{"formula": "gaseous SnH3I", "case": "name: trihydridoiodotin", "xc": "ωB97M-V//ωB97X-D3(BJ)", "I 5p character of the vertically ionized orbital [%]": 93, "H 1s character of the vertically ionized orbital [%]": 6, "root-mean-square radius of the orbital emptied on vertical ionisation [Å]": 1.7}
{"formula": "gaseous SiCl2I2", "case": "name: dichlorodiiodosilane", "xc": "ωB97M-V//ωB97X-D3(BJ)", "I 5p character of the vertically ionized orbital [%]": 98, "root-mean-square radius of the orbital emptied on vertical ionisation [Å]": 2.5}
{"formula": "gaseous SiI2", "case": "name: diiodosilylene", "xc": "ωB97M-V//ωB97X-D3(BJ)", "I 5p character of the vertically ionized orbital [%]": 55, "Si 3p character of the vertically ionized orbital [%]": 22, "Si 3s character of the vertically ionized orbital [%]": 21, "root-mean-square radius of the orbital emptied on vertical ionisation [Å]": 2.3}
{"formula": "gaseous SiH2BrI", "case": "name: bromoiodosilane", "xc": "ωB97M-V//ωB97X-D3(BJ)", "I 5p character of the vertically ionized orbital [%]": 87, "Br 4p character of the vertically ionized orbital [%]": 10, "root-mean-square radius of the orbital emptied on vertical ionisation [Å]": 1.9}